First-principles data

According to DFT-r2SCAN, Sr₂In [I4/mmm] has a formation energy of -0.39 eV per atom.

At the r2SCAN+rVV10 level, KSn4P3 [R-3m] shows a formation energy of -0.13 eV per atom.

At the DFT-r2SCAN level, NbPd₂Pt [I4/mmm] shows a formation energy of -0.54 eV per atom.

According to r2SCAN+rVV10, ZrBrCl [Pm] has a formation energy of -1.77 eV per atom.

At the DFT-r2SCAN level, MgBeSiO₄ [I4̄] shows a formation energy of -2.99 eV per atom.

At the r2SCAN+rVV10 level, RbBr₂ [I4/mmm] shows a formation energy of -1.34 eV per atom.

At the DFT-r2SCAN level, Y₃Si₂C₂ [Cmmm] shows a formation energy of -0.62 eV per atom.

At the r2SCAN+rVV10 level, SnPBr [P3m1] shows a formation energy of -0.29 eV per atom.

At the DFT-r2SCAN level, CaTiN₂ [I4̄2d] shows a formation energy of -1.56 eV per atom.

At the DFT-PBEsol level, Ti₂CP [P6₃/mmc] shows a formation energy of -1.10 eV per atom.

According to DFT-PBEsol, La₃RhIn₅ [P6̄2m] has a formation energy of -0.61 eV per atom.

At the DFT-r2SCAN level, thorium trichloride [P6₃/m] (no spin) shows a formation energy of -2.29 eV per atom.